First-principles data

amorphous Nb2O5 network, reaction Nb-O + HBr → Nb-Br + H-O of one molecule with one Nb-O bond, product of attack on a representative 1.94 Å Nb–O bond, attacked Nb initially coordinated by 7 O, leaving O by 2 Nb at 166° to that bond by r2SCAN+rVV10 (remark: a learned potential made the glass; other bonds change too; the attacked bond doesn't fully break) → Bader charge on the attacked Nb atom 2.78 e, net Bader charge on the departing O -1.26 e, atoms-in-molecules (AIM) net charge of the molecule's bromine -0.46 e, Bader charge q(H) of the transferred atom 0.65 e